Computed values

Experimentally, undoped WO3 (phase not stated) has a band gap of 2.6 eV (direct). Calculations on rhenium on the tungsten site (ReW) in tetragonal WO₃ (P4̄2₁m) (substitution level 1/8) with HSE06 yield a calculated widest gap in the density of states around E_F of 1.702 eV and a calculated energy separation between the highest filled and lowest empty states of 0.000 eV.